Simulation summary

SiH$_{3}$(NiPr$_{2}$) at the OH-terminated 4H-SiC(0001) surface, one OH per topmost Si, molecular adsorption, coverage 1.02 nm⁻² | r2SCAN+rVV10 (remark: an idealized termination) | sum of the net atomic Bader charges over the adsorbate 0.01 e | adsorbate-induced shift of the vacuum level 0.43 eV
AlMe2Cl adsorbed on α-cristobalite SiO2(101) with 4.9 Cl per nm², coverage 0.61 per nm², intact | r2SCAN+rVV10 (remark: at best metastable, as a reacted form is lower in r2SCAN+rVV10) | sum of the net atomic Bader charges over the adsorbate 0.01 e | adsorbate-induced shift of the vacuum level 0.03 eV
CH$_{3}$CHC(C)O on the (321) surface of molybdenum | rev-vdW-DF2 | Bader net charge Q$_{ads}$ -1.60 e | adsorbate-induced work function change, one adsorbate per 1.11 nm² -0.19 eV | highest harmonic vibrational frequency of the adsorbate 3068 cm^-1
tBuOH adsorbed on hydroxylated monoclinic ZrO2(-111), with 4.5 bridging OH per nm², coverage 0.75 per nm², intact | r2SCAN+rVV10 (remark: a bond of the surface opens) | sum of the net atomic Bader charges over the adsorbate 0.01 e | adsorbate-induced shift of the vacuum level -0.33 eV
SiMe3(NEt2) adsorbed on bare β-Mo2N(001), coverage 0.69 per nm², intact | r2SCAN+rVV10 (remark: the surface is metastable, as it has a lower form) | sum of the net atomic Bader charges over the adsorbate -0.11 e | adsorbate-induced work function change -0.99 eV
CH$_{2}$CCHCH on the (10$\bar{1}$5) surface of ruthenium | rev-vdW-DF2 | Bader net charge Q$_{ads}$ -0.81 e | adsorbate-induced work function change, one adsorbate per 1.35 nm² -0.26 eV | highest harmonic vibrational frequency of the adsorbate 2993 cm^-1
WCl$_{5}$ on clean RuAl(110), molecular adsorption, coverage 1.00 nm⁻² | r2SCAN+rVV10 (remark: at best metastable, as a reacted form is lower in r2SCAN+rVV10) | sum of the net atomic Bader charges over the adsorbate -1.21 e | adsorbate-induced work function change 0.89 eV | absolute value of the Hirshfeld magnetic moment on the adsorbate 1.23 μB
Ir(CF$_{3}$C(O)CC(CF$_{3}$)O)(CO)$_{2}$ on Ir(211) | rev-vdW-DF2 (remark: some starts fell apart, so it may be short-lived) | Bader net charge Q$_{ads}$ -0.84 e | adsorbate-induced work function change, one adsorbate per 1.82 nm² 0.39 eV | highest harmonic vibrational frequency of the adsorbate 2019 cm^-1
H$_{2}$O$_{2}$ adsorbed on OH-terminated amorphous HfO$_{2}$ (6.7 OH nm⁻²), molecular adsorption, coverage 0.84 nm⁻² | r2SCAN+rVV10 (remark: one small patch, and a learned potential made the glass) | sum of the net atomic Bader charges over the adsorbate -0.06 e | adsorbate-induced shift of the vacuum level 0.10 eV
H$_{2}$S on clean RuO$_{2}$(110), molecular adsorption, coverage 0.85 nm⁻² | r2SCAN+rVV10 (remark: the slab's magnetism is unchecked; the slab's magnetism is probably much exaggerated; at best metastable, as a reacted form is lower in r2SCAN+rVV10) | sum of the net atomic Bader charges over the adsorbate 0.20 e | adsorbate-induced work function change -0.41 eV | absolute value of the Hirshfeld magnetic moment on the adsorbate 0.00 μB
CH$_{2}$ on Al-terminated Al$_{3}$Ti(110) | rev-vdW-DF2 | Bader net charge Q$_{ads}$ -1.49 e | adsorbate-induced work function change, one adsorbate per 1.4 nm² -0.09 eV | highest harmonic vibrational frequency of the adsorbate 2978 cm^-1
bis(1-dimethylamino-2-propoxo)copper adsorbed on hydroxylated α-Al2O3(0001), with 15.3 bridging OH per nm², coverage 0.73 per nm², intact | r2SCAN+rVV10 | sum of the net atomic Bader charges over the adsorbate 0.03 e | adsorbate-induced shift of the vacuum level -0.50 eV | absolute value of the Hirshfeld magnetic moment on the adsorbate 0.93 μB
pyridine adsorbed on W(110), with half a layer of O in threefold hollows (2×1), coverage 0.88 per nm², intact | r2SCAN+rVV10 | sum of the net atomic Bader charges over the adsorbate 0.06 e | adsorbate-induced work function change -1.41 eV
(2,4-dimethylpentadienyl)(ethylcyclopentadienyl)ruthenium adsorbed on TiN(111), with a full layer of NH in the places of the next N, molecular adsorption, coverage 1.08 nm⁻² | r2SCAN+rVV10 (remark: an idealized termination) | sum of the net atomic Bader charges over the adsorbate -0.01 e | adsorbate-induced work function change -0.34 eV
SiCl$_{2}$SiCl$_{3}$ on Si-terminated Mo$_{3}$Si(110) | rev-vdW-DF2 | Bader net charge Q$_{ads}$ -0.54 e | adsorbate-induced work function change, one adsorbate per 1.35 nm² 0.40 eV | highest harmonic vibrational frequency of the adsorbate 541 cm^-1
SiH4 adsorbed on bare cubic TaN(100), distorted, coverage 0.65 per nm², intact | r2SCAN+rVV10 (remark: distant slab atoms move, so it may depend on the cell's size; the thin slab distorts; the surface is metastable, as it has a lower form; at best metastable, as a reacted form is lower in r2SCAN+rVV10) | sum of the net atomic Bader charges over the adsorbate 0.15 e | adsorbate-induced work function change 0.05 eV
octafluorocyclobutane adsorbed on Si(100)-(2×1), with one H on each dimer atom, molecular adsorption, coverage 0.85 nm⁻² | r2SCAN+rVV10 | sum of the net atomic Bader charges over the adsorbate -0.05 e | adsorbate-induced shift of the vacuum level 0.01 eV
SiH$_{2}$(ads) on TiSi$_{2}$(021) (C49 structure, Si termination, a < c < b) | rev-vdW-DF2 | Bader net charge Q$_{ads}$ -0.23 e | adsorbate-induced work function change, one adsorbate per 1.36 nm² -0.20 eV | highest harmonic vibrational frequency of the adsorbate 2127 cm^-1
NH$_{2}$ on the (111) surface of nickel | rev-vdW-DF2 | Bader net charge Q$_{ads}$ -0.33 e | adsorbate-induced work function change, one adsorbate per 0.85 nm² -0.54 eV | highest harmonic vibrational frequency of the adsorbate 3402 cm^-1
CH adsorbed on Rh(111) precovered with 4.0 I per nm², 1.01 nm² cell | rev-vdW-DF2 | Bader net charge Q$_{ads}$ -0.28 e | change in work function due to adsorption -0.04 eV | highest harmonic vibrational frequency of the adsorbate 2951 cm^-1
CH2CHCH2 adsorbed on Cu(111) | rev-vdW-DF2 | Bader net charge Q$_{ads}$ -0.21 e | adsorbate-induced work function change, one adsorbate per 0.9 nm² -0.57 eV | highest harmonic vibrational frequency of the adsorbate 3100 cm^-1
SiMe3(OH) adsorbed on bare anatase TiO2(101), molecular adsorption, coverage 0.86 nm⁻² | r2SCAN+rVV10 | sum of the net atomic Bader charges over the adsorbate 0.07 e | adsorbate-induced shift of the vacuum level -0.79 eV
Sc(cyclo[CCHCHCHCH]) adsorbed on Al/Sc-terminated Al3Sc(111) precovered with 13.8 Al per nm², in-plane cell area 1.16 nm² | rev-vdW-DF2 (remark: the surface itself rearranges) | Bader net charge Q$_{ads}$ 0.07 e | change in work function due to adsorption -0.39 eV | highest harmonic vibrational frequency of the adsorbate 3122 cm^-1
adsorbed CN on Hf/N-terminated HfN(100) | rev-vdW-DF2 (remark: the program warned about an electronic state) | Bader net charge Q$_{ads}$ -0.87 e | adsorbate-induced work function change, one adsorbate per 1.03 nm² 0.58 eV | highest harmonic vibrational frequency of the adsorbate 1950 cm^-1
adsorbed CH$_{3}$CH(CH)CH$_{3}$ on Al/Ni-terminated NiAl(110) | rev-vdW-DF2 | Bader net charge Q$_{ads}$ -0.88 e | adsorbate-induced work function change, one adsorbate per 0.94 nm² -0.40 eV | highest harmonic vibrational frequency of the adsorbate 3003 cm^-1
star-C4 adsorbed on Si-terminated IrSi(011) (axes b < a < c), star-C4: three bare carbon atoms around a fourth | rev-vdW-DF2 | Bader net charge Q$_{ads}$ -1.99 e | adsorbate-induced work function change, one adsorbate per 1.57 nm² 0.05 eV | highest harmonic vibrational frequency of the adsorbate 1249 cm^-1
atomic nitrogen adsorbed on Si-terminated TaSi$_{2}$(10$\bar{1}$2) | rev-vdW-DF2 (remark: the surface itself rearranges) | Bader net charge Q$_{ads}$ -1.70 e | adsorbate-induced work function change, one adsorbate per 1.53 nm² -0.02 eV | highest harmonic vibrational frequency of the adsorbate 681 cm^-1
CHNH on Al-terminated Al$_{3}$Ta(110) | rev-vdW-DF2 | Bader net charge Q$_{ads}$ -0.93 e | adsorbate-induced work function change, one adsorbate per 1.4 nm² -0.33 eV | highest harmonic vibrational frequency of the adsorbate 3310 cm^-1
O$_{3}$/Ge(100)-p(2×2), clean surface with buckled dimers, molecular adsorption, coverage 0.78 nm⁻² | r2SCAN+rVV10 (remark: at best metastable, as a reacted form is lower in r2SCAN+rVV10) | sum of the net atomic Bader charges over the adsorbate -1.24 e | adsorbate-induced shift of the vacuum level 0.57 eV
SiHMe3 adsorbed on Si0.5Ge0.5(100)-(2×1), with one Cl on each dimer atom, molecular adsorption, coverage 0.82 nm⁻² | r2SCAN+rVV10 (remark: one random arrangement of the alloy) | sum of the net atomic Bader charges over the adsorbate 0.01 e | adsorbate-induced shift of the vacuum level 0.15 eV
Pt(MeCp)(CH3)2 adsorbed on Pt(111) | rev-vdW-DF2 | Bader net charge Q$_{ads}$ 0.35 e | adsorbate-induced work function change, one adsorbate per 1.29 nm² -1.22 eV | highest harmonic vibrational frequency of the adsorbate 3038 cm^-1
adsorbed CHCHCHC(C)C on Ni/Si-terminated NiSi(111) | rev-vdW-DF2 | Bader net charge Q$_{ads}$ -3.65 e | adsorbate-induced work function change, one adsorbate per 1.16 nm² -0.35 eV | highest harmonic vibrational frequency of the adsorbate 3022 cm^-1